With r²SCAN+U, we obtain for MgCo2(PO4)2 (space group P21/c) an energy separation to the next valence band of the same spin of 0.00 eV.
Calculations on FeBrCl2 (space group #74) with r²SCAN+U+rVV10 yield an energy separation to the next valence band of the same spin of 0.75 eV.
Calculations on (NH4)2MnCl4·2H2O (space group #121) with r²SCAN+U+rVV10 yield an energy separation to the next valence band of the same spin of 0.37 eV.
Calculations on FrTlCuF6 (space group #74) with r²SCAN yield an energy separation to the next valence band of the same spin of 0.12 eV.
Calculations on CsMn4As3 (space group #123) with r²SCAN yield an energy separation to the next valence band of the same spin of 0.00 eV.
With r²SCAN+rVV10, we obtain for Pa6BCl15 (space group Im-3m) an energy separation to the next valence band of the same spin of 0.00 eV.
With r²SCAN, we obtain for K2FeS2F (space group #164) an energy separation to the next valence band of the same spin of 0.00 eV.
Calculations on Sr3MnNb2O9 (space group #164) with r²SCAN+U yield an energy separation to the next valence band of the same spin of 0.01 eV.